r2SCAN gives a (010)-oriented surface of Al2MgN6Ta2W [Cmcm, No. 63] an E_surf of 2.57 J m-2.
r2SCAN gives a (20-3)-oriented surface of cadmium zirconium tin oxide CdZrSn5O13 [C2/m, No. 12] an E_surf of 1.27 J m-2.
r2SCAN predicts that the (11-20) surface of Mn7Ni8Al5 [R3m] has an E_surf of 1.80 J m-2.
LDA gives a (11-22)-oriented surface of Y-Ni compound YNi2 [P6/mmm, No. 191] (treated as non-magnetic) an E_surf of 1.70 J m-2.
r2SCAN predicts that a (331)-oriented surface of CaF2-type cobalt disilicide (treated as non-magnetic) has an E_surf of 1.88 J m-2.
r2SCAN gives the (20-23) surface of ScTi3N2 [P63/mmc] an E_surf of 2.02 J m-2.
r2SCAN gives a (103)-oriented surface of tantalum manganese silicide Ta4MnSi3 [I4/mcm, No. 140] an E_surf of 2.76 J m-2.
r2SCAN+rVV10 predicts that the (11-26) surface of NaPaO3 [R3c] has an E_surf of 1.40 J m-2.
r2SCAN gives a (3-2-12)-oriented surface of Y-Pt-Cu compound Y6Pt7Cu [R-3, No. 148] an E_surf of 1.19 J m-2.
r2SCAN gives a (100)-oriented surface of BiO3Sb [P21/c, No. 14] an E_surf of 0.15 J m-2.
r2SCAN gives the (001) surface of Fe2Pd7 [C2/m] an E_surf of 1.54 J m-2.
r2SCAN predicts that a (111)-oriented surface of lutetium zirconium oxide Lu2Zr2O7 [C2/m, No. 12] has an E_surf of 1.03 J m-2.
r2SCAN predicts that a (100)-oriented surface of GeNi2PSr2 [P21, No. 4] (treated as non-magnetic) has an E_surf of 1.02 J m-2.
r2SCAN predicts that the (10-11) surface of NiPd3AlSi3 [R3] (no spin) has an E_surf of 0.88 J m-2.
r2SCAN predicts that a (10-13)-oriented surface of zinc molybdenum nitride ZnMoN2 [P63mc, No. 186] (remark: may be polar) has an E_surf of 2.13 J m-2.
r2SCAN gives a (111)-oriented surface of niobium technetium telluride NbTcTe [F-43m, No. 216] (remark: may be polar) an E_surf of 1.66 J m-2.